DFT results

r²SCAN-D4//PBE0-D3(BJ) predicts that the gas-phase reaction LaH3 + H2O → LaH2(OH) + H2 (remark: not checked against measurements) has a ΔH_298K for the reaction of -190.7 kJ mol⁻¹.

r²SCAN-D4//ωB97X-D3(BJ) gives the gas-phase addition pathway from RuO4 + SiH2Cl2 to RuO3(SiH2ClO)Cl (remark: not checked against measurements; a species has a lower, rearranged form) a 298 K reaction enthalpy of 83.7 kJ mol⁻¹.

CCSD(T)//PBE0-D3(BJ) gives the gas-phase reaction CH3F → CH3 + F (remark: not checked against measurements) a ΔH_298K of reaction of 455.2 kJ mol⁻¹.

r²SCAN-D4//PBE0-D3(BJ) gives the gas-phase reaction Lu(NEt2)3 → Lu(NHEt)(NEt2)2 + C2H4 (remark: not checked against measurements) a ΔH_298K for the reaction of 89.8 kJ mol⁻¹.

PW6B95-D3(BJ)//ωB97X-D3(BJ) predicts that the gas-phase proton-transfer reaction TaF5 + HCl → TaClF4 + HF (remark: the same calculation in ωB97M-V missed its lab check on transition metals' reaction enthalpies) has a 298 K reaction enthalpy of 28.5 kJ mol⁻¹.

ωB97M(2)//PBE0-D3(BJ) predicts that the gas-phase reaction AlH(CH3)Cl → Al(CH3)Cl + H (remark: not checked against measurements) has a ΔH_298K of reaction of 353.8 kJ mol⁻¹.

r²SCAN-D4//ωB97X-D3(BJ) gives the gas-phase reaction RuO4 + SiH(OSiH3)3 → RuH(O)3(OSi(OSiH3)3) (second reactant: a molecular model of a hydride; surface modeled: silica) (remark: not checked against measurements; a species has a lower, rearranged form) a 298 K reaction enthalpy of -37.5 kJ mol⁻¹.

CCSD(T)//ωB97X-D3(BJ) gives the exchange reaction Ir(CH2CHCH2)(CO)3(g) + Si2H6(g) → IrH(CO)3(g) + CH2CHCH2SiH2SiH3(g) (remark: not checked against measurements) a 298 K reaction enthalpy of 25.1 kJ mol⁻¹.

CCSD(T)//ωB97X-D3(BJ) predicts that ScBr3 + SiH4 → Sc(SiH3)Br2 + HBr (silylation, gas phase) (remark: not checked against measurements) has a 298 K reaction enthalpy of 225.9 kJ mol⁻¹.

PBE0-D3(BJ) gives the gas-phase reaction Ta(NMe2)5 + H2S → Ta(NMe2)4(SH) + HNMe2 (remark: not checked against measurements) a ΔH_298K for the reaction of -48.1 kJ mol⁻¹ and a molar reaction entropy Δ_rS_m at 298 K and 1 bar of 32 J/(mol K).

ωB97M(2)//PBE0-D3(BJ) gives the gas-phase reaction Mo(OiPr)6 → Mo(OH)(OiPr)5 + propene (remark: not checked against measurements) a ΔH_298K for the reaction of 78.4 kJ mol⁻¹.

ωB97M-V//ωB97X-D3(BJ) predicts that the gas-phase protolysis Ir(C2H4)2Cp + CH3OH → Ir(C2H4)2(CH3O) + CpH (remark: this method missed its lab check on transition metals' reaction enthalpies) has a 298 K reaction enthalpy of 199.8 kJ mol⁻¹, a reaction free energy ΔG at 100 °C and 1 bar of 191.6 kJ mol⁻¹, a reaction free energy ΔG at 200 °C and 1 bar of 189.4 kJ mol⁻¹, a reaction free energy ΔG at 300 °C and 1 bar of 187.2 kJ mol⁻¹ and a reaction free energy ΔG at 400 °C and 1 bar of 185.1 kJ mol⁻¹.

ωB97M(2)//PBE0-D3(BJ) gives the gas-phase reaction ReO3(OiPr) → ReO3H + Me2CO (remark: not checked against measurements) a ΔH_298K for the reaction of 128.2 kJ mol⁻¹.

ωB97M(2)//PBE0-D3(BJ) gives the gas-phase reaction AlH(CH3)2 → AlH(CH2) + CH4 (remark: not checked against measurements) a ΔH_298K of reaction of 262.2 kJ mol⁻¹.

r²SCAN-D4//PBE0-D3(BJ) gives the gas-phase reaction Li(NEtMe) → Li(NHMe) + C2H4 (remark: not checked against measurements) a ΔH_298K for the reaction of 95.9 kJ mol⁻¹.

CCSD(T)//PBE0-D3(BJ) gives the gas-phase reaction GeMe3Et → GeHMe3 + C2H4 (remark: not checked against measurements) a ΔH_298K for the reaction of 114.4 kJ mol⁻¹.

ωB97M-V//ωB97X-D3(BJ) predicts that the gas-phase addition MoOCl3 + H2O → Mo(OH)2Cl3 (remark: not checked against measurements) has a 298 K reaction enthalpy of 2.0 kJ mol⁻¹, a reaction free energy ΔG at 100 °C and 1 bar of 60.9 kJ mol⁻¹, a reaction free energy ΔG at 200 °C and 1 bar of 76.3 kJ mol⁻¹, a reaction free energy ΔG at 300 °C and 1 bar of 91.3 kJ mol⁻¹ and a reaction free energy ΔG at 400 °C and 1 bar of 106.1 kJ mol⁻¹.

CCSD(T)//PBE0-D3(BJ) gives the gas-phase reaction Ti(OEt)4 + NH3 → Ti(NH2)(OEt)3 + EtOH (remark: not checked against measurements) a ΔH_298K for the reaction of 70.6 kJ mol⁻¹.

r²SCAN-D4//ωB97X-D3(BJ) predicts that the gas-phase ligand exchange MoCl4 + SiH(CH3)3 → MoHCl3 + SiCl(CH3)3 (remark: not checked against measurements) has a 298 K reaction enthalpy of -2.5 kJ mol⁻¹.

CCSD(T)//PBE0-D3(BJ) predicts that the gas-phase reaction TaH5 + HF → TaH4F + H2 has a ΔH_298K for the reaction of -228.5 kJ mol⁻¹.

r²SCAN-D4//PBE0-D3(BJ) predicts that the gas-phase reaction In(OiPr)3 + H2S → In(OiPr)2(SH) + iPrOH (remark: not checked against measurements) has a ΔH_298K for the reaction of -51.3 kJ mol⁻¹.

PBE0-D3(BJ) predicts that the gas-phase reaction Rh(iPr-amd)(chd) + H2 → RhH(chd) + HiPr-amd (chd: 1,3-cyclohexadiene, iPr-amd: N,N'-diisopropylacetamidinato) (remark: not checked against measurements) has a ΔH_298K for the reaction of 142.5 kJ mol⁻¹ and a molar reaction entropy Δ_rS_m at 298 K and 1 bar of 81 J/(mol K).

CCSD(T)//PBE0-D3(BJ) predicts that the gas-phase reaction SnMe3(NEt2) → SnMe3(NHEt) + C2H4 (remark: not checked against measurements) has a ΔH_298K for the reaction of 73.9 kJ mol⁻¹.

rev-vdW-DF2//PBE0-D3(BJ) predicts that the gas-phase reaction SiI3OCH(CH2N(CH3)2)(CH3) → SiI3OCH(CH2NCH3)(CH3) + CH3 (remark: not checked against measurements; a species has a lower, rearranged form) has a ΔH_298K of reaction of 278.7 kJ mol⁻¹.

PW6B95-D3(BJ)//ωB97X-D3(BJ) predicts that the gas-phase abstraction Ru(cymene)(tmm) + H → Ru(cyclo[C(C(CH3)2)CHCHC(CH3)CHCH])(tmm) + H2 (cymene: p-cymene, tmm: trimethylenemethane) (remark: the same calculation in ωB97M-V missed its lab check on transition metals' reaction enthalpies) has a 298 K reaction enthalpy of -77.2 kJ mol⁻¹.

CCSD(T)//PBE0-D3(BJ) predicts that the gas-phase reaction AlH2Cl → AlH + HCl (remark: not checked against measurements) has a ΔH_298K for the reaction of 271.1 kJ mol⁻¹.

r²SCAN-D4//PBE0-D3(BJ) predicts that the gas-phase reaction AlBr2Cl → AlBrCl + Br (remark: not checked against measurements) has a ΔH_298K of reaction of 402.3 kJ mol⁻¹.

r²SCAN-D4//ωB97X-D3(BJ) gives the gas-phase abstraction Ru(PhEt)(chd) + OH → Ru(cyclo[C(CHCH3)CHCHCHCHCH])(chd) + H2O (PhEt: ethylbenzene, chd: 1,3-cyclohexadiene) (remark: the same calculation in ωB97M-V missed its lab check on transition metals' reaction enthalpies) a 298 K reaction enthalpy of -128.2 kJ mol⁻¹.

CCSD(T)//PBE0-D3(BJ) predicts that the gas-phase reaction GaCp + H2O → Ga(OH) + CpH (remark: not checked against measurements) has a ΔH_298K for the reaction of 49.2 kJ mol⁻¹.

CCSD(T)//PBE0-D3(BJ) gives the gas-phase reaction RhO2 → Rh + O2 (remark: not checked against measurements; the program warned about an electronic state; spin-orbit coupling is treated only roughly; a ground state's spin is unsure) a ΔH_298K of reaction of 403.4 kJ mol⁻¹.

PBE0-D3(BJ) gives the gas-phase reaction W(O)HBr3 → WOBr2 + HBr (remark: not checked against measurements; a ground state's spin is unsure) a ΔH_298K for the reaction of 160.9 kJ mol⁻¹ and a molar reaction entropy Δ_rS_m at 298 K and 1 bar of 161 J/(mol K).

CCSD(T)//PBE0-D3(BJ) predicts that the gas-phase reaction Ir(CH2CHCHCH2)Cp → IrCp + CH2CHCHCH2 (remark: not checked against measurements) has a ΔH_298K of reaction of 464.7 kJ mol⁻¹.